Computed values

Task: estimate the r²SCAN result for the lithium bismuth iridium oxide Li2BiIrO6 (R3, rhombohedral).
Answer: formation energy -1.28 eV/atom

Task: estimate the r²SCAN result for TlAlSiO4 (Pnma).
Answer: m*_DOS (electrons) 0.53 m₀, effective density of states at the conduction band edge at 300 K 9.8e+18 cm⁻³, ΔE to next CB 0.89 eV, hole mass 4.1 m₀, DOS effective mass m*_DOS (holes) 6.9 m₀ and effective density of states in the valence band at 300 K 4.6e+20 cm⁻³

Q: What does r²SCAN give for the 99Ru Mössbauer spectrum of Th-Ru-Al compound ThRuAl (Pnma, orthorhombic)?
A: The Ru isomer shift relative to Ru metal is -0.01 mm/s, the Ru quadrupole coupling constant is 0.75 mm/s, the principal EFG component Vzz at the Ru site is 9.73 ×10²¹ V/m² and the η of the EFG at Ru is 0.70.

Task: estimate the r2SCAN+rVV10 result for K2CuNbSe4 (Fddd).
Answer: barycentre of the filled part of the Se 4p band referenced to the valence band edge Ev -2.23 eV

Q: What does r²SCAN give for the Fe-Pd-Au compound FePd2Au (P4/mmm, tetragonal)?
A: The magnitude of the spin contribution to the iron magnetic moment in the presence of SOC is 3.43 μ_B, the magnitude of the spin contribution to the palladium magnetic moment in the presence of SOC is 0.28 μ_B and the spin contribution to the total magnetic moment with SOC is 3.88 μB per formula unit.

Task: estimate the r2SCAN + SOC result for CrTeSe (C2/m, monoclinic).
Answer: anisotropy constant K 1.56 MJ/m³, magnetic anisotropy ΔE 0.70 meV per magnetic atom, anisotropy field 9.6 T, hardness parameter κ 3.44, theoretical limit of the magnetic energy product (BH)_max 33 kJ/m³ and spin contribution to the magnetization 0.41 T

Task: estimate the r2SCAN+U result for RaCo2(PO4)2 (R-3, rhombohedral).
Answer: V/N 12.7 A^3/atom

Q: What does HSE06 give for the yttrium silver fluoride YAg3F6 (R-3c, rhombohedral)?
A: The computed energy band gap is 3.48 eV.